DFT results

r2SCAN+rVV10 gives cubic Sb1 Sc4 Te3 (Pm-3m) an elastic shear modulus of 38 GPa and a modulus of elasticity of 96 GPa.
DFT-PBEsol gives monoclinic Fr2 O3 Si1 (C2/m) an elastic shear modulus of 8 GPa and a modulus of elasticity of 23 GPa.
DFT-PBEsol predicts that orthorhombic Ce1 O6 Pb1 Te1 (Pna2$_{1}$) has a total magnetic moment per atom of 0.00 μB/atom.
r2SCAN+U gives Ba2NdFeO6 (Fm-3m) (remark: 4f moments left out) a total magnetic moment per atom of 0.00 μB/atom.